DFT results

formula	space group	case	method	remark	electron band mass [m₀]	measured
O$_2$Sn	P6$_4$22, hexagonal	-	PBEsol	-	0.36	O2Sn (P42/mnm): electron mass = 0.3 m_e (density-of-states)
ordered In$_{0.5}$Ga$_{0.5}$S$_{0.375}$Se$_{0.625}$	P3m1, trigonal	+4.5% [1$\bar{1}$00]/[0001] shear strain	RPBE+D3	-	0.14	-
ordered Cd$_{0.5}$Zn$_{0.5}$S	P3m1, trigonal	-	GLLB-SC	-	0.18	-
ScNbO4	P-4m2	-	SCAN	doubtful	0.67	-
MgPb2S2Se	Imm2	-	PBEsol	-	0.22	-
ordered Ga$_{0.625}$Al$_{0.375}$Se	P3m1, trigonal	-	LDA	-	0.45	-
HfZrO4	I41/a	+0.5% uniaxial strain along [001]	optB88-vdW	-	0.86	-
S$_2$Si	-	sheet, at the lattice parameters of GeS$_2$	PBE+SOC	-	0.31	-
InGa2AlSe4	P3m1	+2% biaxial strain in the (0001) plane	PBE+D4	-	0.09	-
Ca$_3$O$_6$S	Cmcm, orthorhombic	under 2 GPa pressure	PBE	-	0.60	-
perovskite F$_3$MnRb	-	(001) plane strained biaxially by +2%	TPSS	-	0.48	-
AlInLuO$_6$Sc	R3, rhombohedral	-	PBE	-	0.41	-
ordered W$_{0.75}$Mo$_{0.25}$Se$_2$	Pmm2, orthorhombic	(010) plane strained biaxially by +0.75%	GFN1-xTB (tight binding)	-	0.75	-
Mg$_5$O$_6$Zn	Cmmm, orthorhombic	-	PBEsol	-	0.32	-
GeO$_2$Zn	Cmc2$_1$, orthorhombic	-	PBEsol	-	0.33	-
BaO$_3$Pb	Imma, orthorhombic	-	GLLB-SC	-	0.40	-
ordered Ga$_{0.5}$Al$_{0.5}$N	P3m1, trigonal	(0001) plane strained biaxially by -2.4%	LAK	-	0.28	-
Sn3SiO8	P2/m	-	PBEsol	-	0.22	-
ordered Sn$_{0.2}$Si$_{0.8}$C	P3m1, trigonal	-	r2SCAN	-	0.36	-
Al$_2$N$_4$ScY	Pmm2, orthorhombic	under uniaxial strain of -3% in the [100] direction	LDA	-	0.32	-
ordered Ga$_{0.5}$Al$_{1.5}$BAs$_3$	Cm, monoclinic	(001) plane strained biaxially by -1%	LDA	-	0.21	-
CsLuO$_6$Sn$_2$	Amm2, orthorhombic	under 1.5 GPa pressure	PBEsol	-	0.19	-
Al$_3$GaIn$_2$N$_6$	Cm, monoclinic	(001) plane strained biaxially by +1.5%	PBE	-	0.17	-
HfZrS4	P2/m	+1% biaxial strain in the (100) plane	WC	doubtful	0.58	-
ordered Ga$_{1.5}$Al$_{0.5}$O$_3$	Cm, monoclinic	-	PBEsol	-	0.26	-
ordered LiBr$_{0.75}$Cl$_{0.25}$	Pm$\bar{3}$m, cubic	+2.25% [001]/[110] shear strain	r2SCAN	-	0.39	-
zinc-blende GaN	F-43m	+2.25% uniaxial strain along [001]	r2SCAN+D3(BJ)	-	0.17	unstrained GaN (zincblende, F-43m): electron mass = 0.15 m_e (band edge)
Ge$_2$Lu$_2$O$_5$	P$\bar{3}$m1, trigonal	under 1.5 GPa pressure	PBE	-	0.38	-
Ga5AlAs6	P-4m2	at 6 GPa	r2SCAN	doubtful	0.30	-
HfP$_2$S$_6$	Fdd2, orthorhombic	(001) plane strained biaxially by +0.5%	PBEsol	doubtful	1.66	-
Ge2SeTe	Cm	-2% biaxial strain in the (010) plane	GLLB-SC	-	0.27	-
orthorhombic Cl$_2$Pb	-	(010) plane strained biaxially by +1.5%	PBEsol	doubtful	0.59	-